La₂Pd₂Sn, (100)-cut slab, approximately 12 Å thick, indexed in the ordered unit cell, with Sm on the outermost La sites
functional: DFT (PBEsol)
theoretical band gap: 0.0 eV